PBEsol gives Ca$_4$S$_3$O (Pm$\bar{3}$m, no. 221) a transverse speed of sound in a polycrystal of 4.110 km/s and an elastic Debye temperature of 494.7 K. PBEsol predicts that intermetallic CaPb (P4/mmm, no. 123) has a transverse speed of sound in a polycrystal of 1.668 km/s and an elastic Debye temperature of 180.6 K. PBEsol predicts that InI (Cmcm) has a transverse speed of sound in a polycrystal of 1.384 km/s and an elastic Debye temperature of 140.8 K. PBEsol predicts that ordered Mg$_{0.5}$Zn$_{0.5}$S (P$\bar{4}$m2, no. 115) has a transverse speed of sound in a polycrystal of 2.813 km/s and an elastic Debye temperature of 341.8 K. PET-OMAD-S (machine-learned potential) predicts that ordered Sn$_{0.5}$Si$_{0.5}$C (P$\bar{4}$m2, no. 115) has a transverse speed of sound in a polycrystal of 4.257 km/s and an elastic Debye temperature of 600.5 K. PBEsol gives ZnGeN$_2$ (R$\bar{3}$m, no. 166) (+0.5% (0001) biaxial strain) a transverse speed of sound in a polycrystal of 3.683 km/s and an elastic Debye temperature of 576.9 K. PBEsol predicts that zinc-blende GaSb (F-43m) (+2.4% biaxial strain in the (001) plane) has a transverse speed of sound in a polycrystal of 2.354 km/s and an elastic Debye temperature of 252.0 K. When unstrained GaSb (F-43m) is measured, the transverse speed of sound is 2.52 km/s and the Debye temperature is 266 K (referred to 0 K). PET-OMAD-S (machine-learned potential) gives HfSn3O8 (Immm) a transverse speed of sound in a polycrystal of 3.022 km/s and an elastic Debye temperature of 438.2 K. PBEsol predicts that ordered Mg$_2$Sn$_{0.25}$Ge$_{0.75}$ (Pm$\bar{3}$m, no. 221) has a transverse speed of sound in a polycrystal of 3.411 km/s and an elastic Debye temperature of 397.4 K. PBE gives ordered CsI$_{0.25}$Cl$_{0.75}$ (Im$\bar{3}$m, no. 229) a transverse speed of sound in a polycrystal of 1.473 km/s and an elastic Debye temperature of 144.6 K. PBEsol gives magnesium lead germanide (Mg$_8$Pb$_3$Ge) (Pm$\bar{3}$m, no. 221) a transverse speed of sound in a polycrystal of 2.338 km/s and an elastic Debye temperature of 263.3 K. PET-OMAD-S (machine-learned potential) gives TiNbH4 (P4/mmm) a transverse speed of sound in a polycrystal of 2.027 km/s and an elastic Debye temperature of 353.9 K. PET-OMAD-S (machine-learned potential) gives intermetallic Rh$_2$AlZn (P4/mmm, no. 123) a transverse speed of sound in a polycrystal of 3.196 km/s and an elastic Debye temperature of 450.2 K. PET-OMAD-S (machine-learned potential) predicts that lutetium zirconium boride (Lu$_2$ZrB$_6$) (R$\bar{3}$m, no. 166) has a transverse speed of sound in a polycrystal of 4.292 km/s and an elastic Debye temperature of 641.5 K. PET-OMAD-S (machine-learned potential) predicts that SrPb3Se4 (Pm-3m) has a transverse speed of sound in a polycrystal of 1.760 km/s and an elastic Debye temperature of 190.8 K. PBEsol gives GaBPSb (P3m1) a transverse speed of sound in a polycrystal of 3.578 km/s and an elastic Debye temperature of 441.8 K.